Calculated properties

Formula & Symmetry & Case & Functional & Remark & Result \\
\hline
α-Al2O3 & R-3c & Mo on Al's site & HSE06 & - & zero phonon line (electron capture at charge +1) 4.69 eV; relaxation energy (electron capture at charge +1) 1.11 eV; mean phonon energy (electron capture at charge +1) 99 meV; lower bound on the Huang Rhys factor (electron capture at charge +1) 11.3; classical barrier to nonradiative capture (electron capture at charge +1) 2.87 eV; emission peak if radiative (electron capture at charge +1) 3.57 eV \\
tetragonal BaTiO3 & P4mm & As_O, on the 1b site with 2 Ti neighbours at a mean 2.05 Å & r2SCAN with HSE06 band edges & the perfect host is probably unstable at 0 K; a charge may not be stable; this method missed its lab check on levels & zero phonon line (hole capture at charge -1) 2.36 eV; relaxation energy (hole capture at charge -1) 0.68 eV; mean phonon energy (hole capture at charge -1) 61 meV; lower bound on the Huang Rhys factor (hole capture at charge -1) 11.1; classical barrier to nonradiative capture (hole capture at charge -1) 1.04 eV; emission width at 300 K (hole capture at charge -1) 0.53 eV \\
wurtzite CdS & - & Cr_i & DD-RSH-CAM & a lower state may be missing; this method missed its lab check on levels & zero phonon line (hole capture at charge +1) 1.91 eV; relaxation energy (hole capture at charge +1) 0.84 eV; mean phonon energy (hole capture at charge +1) 23 meV; lower bound on the Huang Rhys factor (hole capture at charge +1) 36.0; classical barrier to nonradiative capture (hole capture at charge +1) 0.34 eV; emission peak if radiative (hole capture at charge +1) 1.06 eV \\
B-Ta2O5 & - & Ru_Ta & HSE06 & - & zero phonon line (electron capture at charge 0) 2.41 eV; relaxation energy (electron capture at charge 0) 0.79 eV; mean phonon energy (electron capture at charge 0) 90 meV; lower bound on the Huang Rhys factor (electron capture at charge 0) 8.8; classical barrier to nonradiative capture (electron capture at charge 0) 0.83 eV; emission peak if radiative (electron capture at charge 0) 1.62 eV \\
rutile MgF2 & P42/mnm & Mo on Mg's site & r2SCAN with HSE06 band edges & an unsure finite-size correction & zero phonon line (electron capture at charge +2) 6.80 eV; relaxation energy (electron capture at charge +2) 1.64 eV; mean phonon energy (electron capture at charge +2) 73 meV; lower bound on the Huang Rhys factor (electron capture at charge +2) 22.5; classical barrier to nonradiative capture (electron capture at charge +2) 4.06 eV; emission width at 300 K (electron capture at charge +2) 0.86 eV \\
zinc-blende AlP & F-43m & Ta_Al & r2SCAN with HSE06 band edges & - & zero phonon line (hole capture at charge 0) 1.38 eV; relaxation energy (hole capture at charge 0) 0.17 eV; mean phonon energy (hole capture at charge 0) 46 meV; lower bound on the Huang Rhys factor (hole capture at charge 0) 3.7; classical barrier to nonradiative capture (hole capture at charge 0) 2.14 eV; emission width at 300 K (hole capture at charge 0) 0.25 eV \\
bixbyite In2O3 & Ia-3 & interstitial F & HSE06 & a lower state may be missing; this method missed its lab check on levels & zero phonon line (electron capture at charge 0) 1.75 eV; relaxation energy (electron capture at charge 0) 1.66 eV; mean phonon energy (electron capture at charge 0) 43 meV; lower bound on the Huang Rhys factor (electron capture at charge 0) 38.4; classical barrier to nonradiative capture (electron capture at charge 0) 0.00 eV \\
rutile TiO2 & - & As_O & r2SCAN with HSE06 band edges & a charge may not be stable; this method missed its lab check on levels & zero phonon line (hole capture at charge -1) 2.47 eV; relaxation energy (hole capture at charge -1) 0.89 eV; mean phonon energy (hole capture at charge -1) 42 meV; lower bound on the Huang Rhys factor (hole capture at charge -1) 21.4; classical barrier to nonradiative capture (hole capture at charge -1) 0.70 eV; emission width at 300 K (hole capture at charge -1) 0.56 eV \\
InAl7N8 & Cm & interstitial Mo, an ordered alloy & DD-RSH-CAM & a lower state may be missing; this method missed its lab check on levels & zero phonon line (electron capture at charge +3) 2.89 eV; relaxation energy (electron capture at charge +3) 0.69 eV; mean phonon energy (electron capture at charge +3) 83 meV; lower bound on the Huang Rhys factor (electron capture at charge +3) 8.3; classical barrier to nonradiative capture (electron capture at charge +3) 1.77 eV; emission peak if radiative (electron capture at charge +3) 2.21 eV \\
h-BN & P63/mmc & Mn_B & DD-RSH-CAM & this method missed its lab check on levels & zero phonon line (hole capture at charge -1) 3.53 eV; relaxation energy (hole capture at charge -1) 0.55 eV; mean phonon energy (hole capture at charge -1) 122 meV; lower bound on the Huang Rhys factor (hole capture at charge -1) 4.5; classical barrier to nonradiative capture (hole capture at charge -1) 4.08 eV; emission peak if radiative (hole capture at charge -1) 2.99 eV \\
Pb2ZrTiO6 & R3m & Ce on Pb's site, on the 3a site with 9 O neighbours at a mean 2.77 Å & r2SCAN with HSE06 band edges & not checked against measurements & zero phonon line (electron capture at charge +2) 2.27 eV; relaxation energy (electron capture at charge +2) 0.87 eV; mean phonon energy (electron capture at charge +2) 51 meV; lower bound on the Huang Rhys factor (electron capture at charge +2) 17.1; classical barrier to nonradiative capture (electron capture at charge +2) 0.56 eV; emission width at 300 K (electron capture at charge +2) 0.57 eV \\
cubic Sc2O3 & - & H_O & DD-RSH-CAM & this method missed its lab check on levels & zero phonon line (hole capture at charge 0) 6.10 eV; relaxation energy (hole capture at charge 0) 1.12 eV; mean phonon energy (hole capture at charge 0) 71 meV; lower bound on the Huang Rhys factor (hole capture at charge 0) 15.7; classical barrier to nonradiative capture (hole capture at charge 0) 5.56 eV; emission peak if radiative (hole capture at charge 0) 4.98 eV \\